{"compound": "Br₃CsInRb", "space_group": "Cmmm", "method": "r²SCAN+rVV10", "hole effective mass along the a axis [m_e]": 0.18, "effective mass of holes in the c direction [m_e]": 4.8}